At the r2SCAN+rVV10 level, Ga2SeS in P-3m1 shows a mean on site force constant (Ga) of 162 N/m, a mean on site force constant (Se) of 145 N/m and a mean on site force constant (S) of 135 N/m.